First-principles data

DD-RSH-CAM predicts that Zr substituting for Zn (site 1 of 8) in ZnS [P3m1] (1 in 24) has a computed maximum gap around the Fermi energy of 2.611 eV, a computed highest occupied to lowest unoccupied eigenvalue gap of 1.064 eV, a total magnetic moment per cell of 2 μ_B and a highest spin moment of any atom of 1.068 μ_B. Experiment gives undoped ZnS (β, zincblende, F-43m) a band gap of 3.84 eV.
TASK gives Pd3NiGe4 [Pm] a density of states N(E) averaged over approximately EF ± 0.4 eV of 0.270 states/eV per atom.
N12 predicts that a (100)-oriented surface of HgMg2Se4Zn [I-42m] (14.8 Å film) has an E_vac − E_CBM of 4.00 eV.
DFT-HSE06 predicts that a neutral Ga-site vacancy (site 1 of 4) in Ga9In2Mg [P4/mmm] (24-atom cell) has a density of states N(E) averaged over approximately EF ± 0.4 eV of 0.346 states/eV per atom.
DFT (LDA) predicts that a (110) film of Hf3Pd2Ru (about 9 Å thick) has a workfunction of 3.94 eV.
DFT-r2SCAN predicts that a (11-20)-oriented surface of Co3Cu5 [R-3m] (6.2 Å film) has a surface energy γ of 2.07 J m-2.
r2SCAN+rVV10 predicts that La2Ni3RhSi4 [P-4m2] has a density of states N(E) averaged over approximately EF ± 0.4 eV of 0.536 states/eV per atom.
DFT-PBEsol gives a (0001)-oriented surface of Cu2Ir3 [R-3m] (10.7 Å film) a workfunction of 5.79 eV.
DFT-HSE06 predicts that the (001) surface of Ni8InSn2 [Immm] (16.4 Å film) has a workfunction of 4.61 eV.
r2SCAN+D3(BJ) gives a sheet of Se2Zr [P63mc] (2 layers) a mh* (harmonic average over directions) of 0.203 m₀.
SCAN+rVV10 predicts that AlTi3Zr2 [P-62c] has a density of states N(E) averaged over approximately EF ± 0.4 eV of 1.159 states/eV per atom.
DFT-PBEsol predicts that a (100)-oriented surface of AsNb3P2 [Fdd2] (7.1 Å film) has a workfunction of 4.03 eV.